DFT results

DFT-HSE06 run on cubic C in Fd-3m, substitutional Ni (Ni_C), charge -2, spin 1, about C3v symmetry, nucleus: Ni with 4 C at 1.77 to 1.78 Å, part of the defect and with the most spin (remark: not checked against measurements) finished: CQ(⁶¹Ni) = -78.3 MHz, nuclear quadrupole coupling asymmetry η = 0.00